Computed values

When a neutral O vacancy in CaRh3O4 in Pm-3n (32-atom cell) is calculated with DFT-r2SCAN (remark: doubtful: the average over energy may be far from the value at the Fermi level itself, and can even change the other way), the DOS within ~0.4 eV of EF is 0.790 states/eV per atom.
When Nb5Ge in Cmmm is calculated with DFT-HSE06, the calculated band gap Eg is 0.00 eV.
When a (100)-oriented film of iron rhodium germanide FeRh2Ge (~8 Å thick, indexed on the ordered crystal's axes, outermost Fe replaced by Mn) is calculated with DFT-HSE06, the DOS within ~0.2 eV of EF is 0.371 states/eV per atom, the near-EF spin polarization is -11.27 % and the largest local magnetic moment (spin contribution) is 4.477 Bohr magnetons.
We ran DFT-HSE06 on a Si dopant on an Al site (SiAl) (13-fold site) in intermetallic Rh2CuAl8 in C2/m, #12 (on 1 of 24 sublattice sites) and found that its DOS within ~0.4 eV of EF is 0.216 states/eV per atom.
When intermetallic La2Ni2Ga(100) in P4/mbm, #127 (7.2 Å slab) is calculated with DFT-r2SCAN, the average distance from each atom to its closest neighbor is 2.561 Å, the distance between the top and bottom atomic planes of the slab is 6.579 Å and the closest atom–atom distance is 2.496 Å.
When the (10-10) surface plane of rubidium silver cobalt chloride Rb2AgCoCl6 in P-3m1, #164 (17.8 Å slab) is calculated with DFT-HSE06, the CBM depth below vacuum is 3.36 eV.
When YbFe2 in P63/mmc is calculated with optPBE-vdW (remark: 4f moments left out), the DOS within ~0.4 eV of EF is 1.248 states/eV per atom, the near-EF spin polarization is -25.74 % and the largest local magnetic moment (spin contribution) is 1.621 Bohr magnetons.
When Mg2Zn3SSe4(11-20) in R3m, #160 (8.0 Å slab) is calculated with DFT-HSE06, the calculated minimum direct energy gap is 3.270 eV.